Simulation summary

According to r²SCAN+rVV10, one Ar atom in amorphous-phase MgAl₂O₄ (at one cell's bottleneck, in a ring of 4 Al, 1 Mg and 5 O atoms, centred 1.12 Å from the nearest atom of the undisturbed glass, closest contact Ar to Al 2.24 Å) (remark: a learned potential made the glass; bonds of the glass change; a lower path may be missing) has a jump distance of 3.1 angstrom, a maximum net displacement of a glass atom in the jump over the barrier of 0.5 angstrom, a diffusion barrier of that individual hop from its less stable site, with coarser settings of 0.64 eV and a barrier height of that single hop above the lower of its two minima, at coarser numerical settings of 1.16 eV.
At the r²SCAN+rVV10 level, one He atom in amorphous-phase GeSe₂ (at one cell's bottleneck, in a ring of 10 Ge and 10 Se atoms, centred 2.5 Å from the nearest atom of the undisturbed glass, closest contact He to Se 2.70 Å) (remark: a learned potential made the glass) shows a jump distance of 6.6 angstrom, a maximum net displacement of a glass atom in the jump over the barrier of 0.1 angstrom, a diffusion barrier of that individual hop from its less stable site, with coarser settings of 0.22 eV and a barrier height of that single hop above the lower of its two minima, at coarser numerical settings of 0.23 eV.